Crystal & System & Method & Remark & E$_{LUMO}$ of the reacted slab vs. vacuum (any gas-phase product removed) [eV] \\
\hline
α-cristobalite SiO2(101) with 4.9 single silanols per nm² & reaction Ga-O-H* + GaMe3 → Ga-O-GaMe2* + CH4 (next cycle's ligand exchange; following O-H* + GaMe3 → O-GaMe2* + CH4 and then O-GaMe2* + H2O → O-GaMe(OH)* + CH4 and then O-GaMe(OH)* + H2O → O-Ga(OH)2* + CH4; the grafted Ga is bonded to one O and one OH of the surface), 1.63 nm² cell & HSE06-D3(BJ)//r²SCAN+rVV10 & the starting surface has a lower form & -1.39 \\